B3-type AlN with cation-site occupancies of 4.17% Ca and 4.17% Ge, fully relaxed Al44Ca2Ge2N48 supercell, one special quasi-random structure by r2SCAN+rVV10 → effective coordination of Al atoms 4.0, mean bond length around Al 1.894 Å, effective coordination of Ge atoms 4.0, mean bond length around Ge 1.880 Å, effective coordination of Ca atoms 4.0, mean bond length around Ca 2.203 Å
m-phase Hf0.5Zr0.5O2 (P21/c) containing aluminum at 12.5% and molybdenum at 6.25% of all cations, fully relaxed Hf13Zr13Al4Mo2O64 supercell, one special quasi-random structure by r2SCAN+rVV10 → effective coordination of Al atoms 4.9, mean bond length around Al 1.898 Å, effective coordination of Hf atoms 6.4, mean bond length around Hf 2.115 Å, effective coordination of Zr atoms 6.4, mean bond length around Zr 2.121 Å
rock salt AlN with Li on 16.7% of the cation sites and Ta on 16.7% of the cation sites, stress-free, one quasi-random Al32Li8Ta8N48 cell by r2SCAN+rVV10 → effective coordination of Al atoms 5.7, mean bond length around Al 2.033 Å, effective coordination of Ta atoms 5.5, mean bond length around Ta 2.053 Å, effective coordination of Li atoms 5.7, mean bond length around Li 2.129 Å
layered hexagonal (held flat) AlN with Ga on 12.5% of the cation sites and Y on 12.5% of the cation sites, stress-free, one quasi-random Al36Ga6Y6N48 cell by r2SCAN+rVV10 → effective coordination of Al atoms 4.4, mean bond length around Al 1.955 Å, effective coordination of Y atoms 4.8, mean bond length around Y 2.211 Å, effective coordination of Ga atoms 4.5, mean bond length around Ga 2.020 Å
antipolar orthorhombic (Pbca) Hf0.5Zr0.5O2 with Al on 6.25% of the cation sites and F on 3.12% of the anion sites, stress-free, one quasi-random Hf15Zr15Al2O62F2 cell by r2SCAN+rVV10 → effective coordination of Al atoms 5.8, mean bond length around Al 1.955 Å, effective coordination of Hf atoms 6.8, mean bond length around Hf 2.129 Å, effective coordination of Zr atoms 6.8, mean bond length around Zr 2.145 Å
hexagonal AlN (layered, basal planes fixed flat) with 6.25% Ca cation-site occupancy and a compensating N-site vacancy fraction of 2.08%, fully relaxed Al45Ca3N47 supercell, one special quasi-random structure by r2SCAN+rVV10 → effective coordination of Al atoms 4.5, mean bond length around Al 1.947 Å, effective coordination of Ca atoms 4.6, mean bond length around Ca 2.219 Å, effective coordination of N atoms 4.5, mean bond length around N 1.953 Å
planar-constrained hexagonal h-AlN with 16.7% of the cations replaced by Zn and 16.7% by Si, epitaxially strained to the (0001) plane of the wurtzite phase at 0% biaxial strain, single Al32Zn8Si8N48 SQS by r2SCAN+rVV10 → effective coordination of Al atoms 3.4, mean bond length around Al 1.818 Å, effective coordination of Zn atoms 3.4, mean bond length around Zn 1.917 Å, effective coordination of Si atoms 3.3, mean bond length around Si 1.706 Å
h-BN-like bulk AlN (layers kept flat) with 8.33% cation-site Si and 8.33% anion-site C substitution, fully relaxed Al44Si4C4N44 supercell, one special quasi-random structure by r2SCAN+rVV10 → effective coordination of Al atoms 4.6, mean bond length around Al 1.948 Å, effective coordination of Si atoms 4.1, mean bond length around Si 1.837 Å, effective coordination of N atoms 4.5, mean bond length around N 1.938 Å
layered hexagonal (held flat) AlN with Mg on 12.5% of the cation sites and Hf on 12.5% of the cation sites, with the dopants confined to every second basal plane, stress-free, Al36Mg6Hf6N48 cell by r2SCAN+rVV10 → effective coordination of Al atoms 4.5, mean bond length around Al 1.970 Å, effective coordination of Mg atoms 4.7, mean bond length around Mg 2.051 Å, effective coordination of Hf atoms 4.9, mean bond length around Hf 2.063 Å
h-BN-like bulk Al0.67Sc0.33N (layers kept flat) with 4.17% cation-site Si and 4.17% anion-site C substitution, fully relaxed Al30Sc16Si2C2N46 supercell, one special quasi-random structure by r2SCAN+rVV10 → effective coordination of Al atoms 4.5, mean bond length around Al 1.975 Å, effective coordination of Sc atoms 4.8, mean bond length around Sc 2.112 Å, effective coordination of Si atoms 4.1, mean bond length around Si 1.851 Å
rs-AlN with 8.33 cation% Be and 8.33 cation% Ti, fully relaxed Al40Be4Ti4N48 supercell, one special quasi-random structure by r2SCAN+rVV10 → effective coordination of Al atoms 6.0, mean bond length around Al 2.017 Å, effective coordination of Ti atoms 5.7, mean bond length around Ti 2.033 Å, effective coordination of Be atoms 3.3, mean bond length around Be 1.810 Å
t-ZrO2:Al (P42/nmc) with 12.5% Al on the cation sublattice and 3.12% charge-compensating V_O on the O sublattice, in-plane cell vectors of the polar phase's (001) plane scaled by +2% biaxial strain, own orientation of lowest energy, one special quasi-random Zr28Al4O62 cell by r2SCAN+rVV10 (remark: the tetragonal cell is distorted, and is tetragonal only on average) → effective coordination of Al atoms 4.0, mean bond length around Al 1.798 Å, effective coordination of Zr atoms 6.1, mean bond length around Zr 2.132 Å, effective coordination of O atoms 2.8, mean bond length around O 2.075 Å